DFT results

Within DFT (PBEsol), CuTiZr4 (P4/mmm, No. 123) is found to have an elastic constant C33 of 130.7 GPa, an elastic constant C44 of 52.90 GPa, a Drude ħω_p (rms average over x, y and z) of 3.751 eV, a free-carrier plasma energy in the ab plane of 3.993 eV, an intraband plasma frequency ωp (E ∥ c) of 3.211 eV and an orientationally averaged ρλ figure of merit of 10.85 10⁻¹⁶ Ω m².
Within rev-vdW-DF2, TiSnSe4 (P-3m1) is found to have an elastic constant C33 of 33.32 GPa, an elastic constant C44 of 9.06 GPa and a Voigt-Reuss-Hill Poisson ratio ν_VRH of 0.264.
Within rVV10, Ta4Se3S5 (P3m1, No. 156) is found to have an elastic constant C33 of 51.13 GPa, an elastic constant C44 of 13.54 GPa and a Voigt-Reuss-Hill Poisson ratio ν_VRH of 0.237.
Pd2LaMgSi (I-4m2, No. 119) was studied in DFT (PBEsol), where its elastic constant C33 equals 122.1 GPa, its elastic constant C44 equals 22.46 GPa, its Drude ħω_p (rms average over x, y and z) equals 4.128 eV, its free-carrier plasma energy in the ab plane equals 4.633 eV, its intraband plasma frequency ωp (E ∥ c) equals 2.864 eV and its orientationally averaged ρλ figure of merit equals 14.09 10⁻¹⁶ Ω m².
Within DFT (PBEsol), Bi2Ca2Ba (P-3m1, No. 164) is found to have an elastic constant C33 of 35.99 GPa, an elastic constant C44 of 23.04 GPa, a highest Γ-point phonon frequency of the simulation cell of 170.4 cm⁻¹, a Voigt-Reuss-Hill Poisson ratio ν_VRH of 0.269, a polycrystalline longitudinal sound velocity of 3.071 km/s and an isotropic aggregate VS of 1.727 km/s.
Within HSE03, CoV2 (I4/mcm, No. 140) is found to have an elastic constant C33 of 409.7 GPa, an elastic constant C44 of 76.22 GPa, a Voigt-Reuss-Hill Poisson ratio ν_VRH of 0.386, a polycrystalline longitudinal sound velocity of 6.526 km/s, an isotropic aggregate VS of 2.813 km/s and a Debye temperature (elastic) of 411.0 K.
Within DFT (PBEsol), LaAuGa6 (P4/mmm) is found to have an elastic constant C33 of 143.0 GPa, an elastic constant C44 of 48.31 GPa, a Voigt-Reuss-Hill Poisson ratio ν_VRH of 0.296, a polycrystalline longitudinal sound velocity of 4.114 km/s, an isotropic aggregate VS of 2.214 km/s and a Debye temperature (elastic) of 274.3 K.
ScLuCS (R3m, No. 160) was studied in DFT (PBEsol), where its elastic constant C33 equals 235.9 GPa, its elastic constant C44 equals 99.71 GPa, its Drude ħω_p (rms average over x, y and z) equals 1.788 eV, its free-carrier plasma energy in the ab plane equals 1.869 eV, its intraband plasma frequency ωp (E ∥ c) equals 1.612 eV and its orientationally averaged ρλ figure of merit equals 83.44 10⁻¹⁶ Ω m².
Within DFT (PBEsol), NbCr2C2 (R-3m) is found to have an elastic constant C33 of 435.5 GPa, an elastic constant C44 of 56.53 GPa, a Voigt-Reuss-Hill Poisson ratio ν_VRH of 0.325, a polycrystalline longitudinal sound velocity of 7.509 km/s, an isotropic aggregate VS of 3.822 km/s and a Debye temperature (elastic) of 586.2 K.
Within DFT (PBEsol), Ga2PtAgTi2 (P-6m2, No. 187) is found to have an elastic constant C33 of 210.9 GPa, an elastic constant C44 of 42.34 GPa, a Drude ħω_p (rms average over x, y and z) of 4.635 eV, a free-carrier plasma energy in the ab plane of 2.995 eV, an intraband plasma frequency ωp (E ∥ c) of 6.819 eV and an orientationally averaged ρλ figure of merit of 9.615 10⁻¹⁶ Ω m².
MoCo3Si4 (R3) was studied in hybrid DFT (HSE06), where its elastic constant C33 equals 400.7 GPa, its elastic constant C44 equals 106.5 GPa, its Voigt-Reuss-Hill Poisson ratio ν_VRH equals 0.276, its polycrystalline longitudinal sound velocity equals 7.323 km/s, its isotropic aggregate VS equals 4.072 km/s and its Debye temperature (elastic) equals 595.2 K.
Within DFT (PBEsol), Rh4TiCd3 (P4/mmm, No. 123) is found to have an elastic constant C33 of 211.3 GPa, an elastic constant C44 of 91.61 GPa, a Voigt-Reuss-Hill Poisson ratio ν_VRH of 0.346, a polycrystalline longitudinal sound velocity of 4.910 km/s, an isotropic aggregate VS of 2.381 km/s and a Debye temperature (elastic) of 319.8 K.